Simulation summary

1. trigonal AgCuNiF<sub>6</sub> in P-31c: r2SCAN+U shifted to the HSE06 gap absorption coefficient at 589 nm from direct transitions 0.00 per μm, theoretical maximum power conversion efficiency of a 0.5 μm thick solar cell from direct absorption 29.2 %
2. tetragonal YIr<sub>4</sub>Si<sub>2</sub> in P4<sub>2</sub>/mnm, Mössbauer signal from 193Ir nuclei: r²SCAN Ir quadrupole splitting -2.33 mm/s, electric field gradient V<sub>zz</sub> at Ir -14.7 ×10²¹ V/m², (V<sub>xx</sub> − V<sub>yy</sub>)/V<sub>zz</sub> at the Ir site 0.40
3. grumiplucite (Bi<sub>2</sub>HgS<sub>4</sub>): HSE06 + SOC intrinsic electrical conductivity in the most conductive direction divided by the relaxation time at 600 K 1e-05 ×10¹⁸ per Ω m s, undoped σ/τ along the second-best conducting axis at 600 K 7.3e-06 ×10¹⁸ per Ω m s, electrical conductivity divided by relaxation time (undoped, third-best conducting axis, 600 K) 5.5e-06 ×10¹⁸ per Ω m s
4. trigonal NaSrCdF<sub>6</sub> in P312: HSE06 theoretical bandgap energy 0.42 eV
5. orthorhombic MnFe<sub>2</sub>Al<sub>3</sub> in Pmmm: r²SCAN elastic stiffness C44 110 GPa, elastic stiffness C55 29.7 GPa, elastic stiffness C66 110 GPa
6. NaAuSnTe2 in P2/c: r2SCAN+rVV10 magnitude of C<sub>Q</sub>(Au) 406 MHz, highest pure quadrupole resonance frequency of gold 224 MHz
7. perovskite TlCrO<sub>3</sub>: r2SCAN + SOC anisotropy constant K 0.065 MJ/m³, magnetic anisotropy energy (MAE) 0.023 meV per magnetic atom
8. C5H6AuCl2N11 in P-1, 197Au Mössbauer spectrum: r2SCAN+rVV10 Au quadrupole splitting 3.08 mm/s, electric field gradient V<sub>zz</sub> at Au 25.2 ×10²¹ V/m², (V<sub>xx</sub> − V<sub>yy</sub>)/V<sub>zz</sub> at the Au site 0.99
9. cubic BaSrZrSnO<sub>6</sub> in F-43m, electrons in the conduction band: HSE06 + SOC thermopower at 300 K for a doping level of 1e+18 cm⁻³ -412 μV/K, thermopower at 300 K for a doping level of 1e+19 cm⁻³ -234 μV/K, thermopower at 300 K for a doping level of 1e+20 cm⁻³ -121 μV/K
10. monoclinic K<sub>3</sub>Co<sub>2</sub>F<sub>7</sub> in C2, temperature: 300 K: r2SCAN+U wavenumber below which modes carry 50% of the heat in a polycrystal with 100 nm grains 77 cm⁻¹, wavenumber below which modes carry 90% of the heat in a polycrystal with 100 nm grains 317 cm⁻¹
11. monoclinic Cs<sub>3</sub>K<sub>2</sub>IrO<sub>6</sub> in C2/m: r²SCAN density of states at the Fermi level with spin-orbit coupling 0.32 per eV per atom
12. tetragonal Zr<sub>2</sub>OsPtSb<sub>2</sub> in I-42d: r²SCAN electric field gradient V<sub>zz</sub> at Os 1.11 ×10²¹ V/m², (V<sub>xx</sub> − V<sub>yy</sub>)/V<sub>zz</sub> at the Os site 0.00
13. perovskite strontium tin oxide in Pnma, Al-for-Sn substitution (Al<sub>Sn</sub>), optimal growth conditions for forming the defect: r2SCAN with HSE06 band edges ΔH<sub>f</sub> (E<sub>F</sub> = E<sub>VBM</sub> + E<sub>g</sub>/2) 1.14 eV
14. triclinic Mg<sub>4</sub>ZrN<sub>4</sub> in P-1, interstitial Zr (Zr<sub>i</sub>): r2SCAN with HSE06 band edges (remark: further charges may be stable) (3+/2+) CTL above the VBM 1.65 eV, (3+/2+) CTL below the CBM 0.76 eV, (2+/+) CTL above the VBM 2.31 eV, (2+/+) CTL below the CBM 0.10 eV
15. Ag2ZnSnTe4 in I-4: GW (G0W0@r2SCAN) theoretical minimum direct energy gap 0.97 eV, theoretical E<sub>g</sub>^SOC 0.79 eV, theoretical E<sub>g</sub>^dir (with SOC) 0.79 eV
16. rock salt-type NaCl(001) covered by Hf(0001): r2SCAN+rVV10 interfacial separation 3.07 angstrom